When a N–Ti defect pair (N_O–Ti_Hf) in ferroelectric orthorhombic hafnium dioxide (charge 0, spin 1/2, on the O site with 3 Hf at a mean 2.10 Å, about C1 symmetry, nucleus: Ti with 1 N at 1.94 Å and 6 O at 2.03 to 2.28 Å, part of the defect, 1.94 Å from the atom with the most spin) is calculated with HSE (remark: this charge is never the stable one; the electron may be partly the host's own), the Voronoi atomic spin population ρ is -0.018 electrons, the PAW-sphere s spin population of the atom is -0.002 electrons, the net p-electron spin within the atom's projector augmented-wave sphere is -0.002 electrons and the integrated d spin density inside the atomic PAW sphere is -0.021 electrons.
We ran DD-PBE0 on HSE06 geometries on a Sc–F defect pair (Sc_Si–F_i) in 4H-carborundum (P63mc, hexagonal) (4H polytype, charge +1, spin 1/2, on the quasi-cubic site of Si, about Cs symmetry, nucleus: Si with 4 C at 1.86 to 1.89 Å, 4.47 Å from the atom with the most spin, mean of 2 alike) and found that its Voronoi atomic spin population ρ is 0.010 electrons.
When F on O's site next to Y on Hf's site in HfZrO4 (Pc) (polar orthorhombic phase, Hf and Zr in alternate (001) planes, charge -1, spin 1/2, on the O site with 1 Hf and 2 Zr at a mean 2.11 Å, about C1 symmetry, nucleus: Y with 7 O at 2.15 to 3.00 Å and 1 F at 2.32 Å, part of the defect, 3.9 Å from the atom with the most spin) is calculated with DD-PBE0 on HSE06 geometries (remark: this charge is never the stable one), the Voronoi atomic spin population ρ is 0.001 electrons.
We ran DD-PBE0 on HSE06 geometries on a Se–Sn defect pair (Se_Si–Sn_Si) in elemental silicon-I (charge +1, spin 1/2, about C3v symmetry, nucleus: Se with 3 Si at 2.51 Å and 1 Sn at 2.71 Å, part of the defect, 2.51 Å from the atom with the most spin) (remark: probably depends on the cell's size) and found that its Voronoi atomic spin population ρ is 0.034 electrons.
When Ga on Zr's site next to Ta on Zr's site in monoclinic ZrO2 (P21/c) (charge +1, spin 1/2, about C1 symmetry, nucleus: Ta with 7 O at 1.95 to 2.26 Å, part of the defect, 4.1 Å from the atom with the most spin) is calculated with HSE (remark: a lower, rearranged state exists), the Voronoi atomic spin population ρ is 0.000 electrons.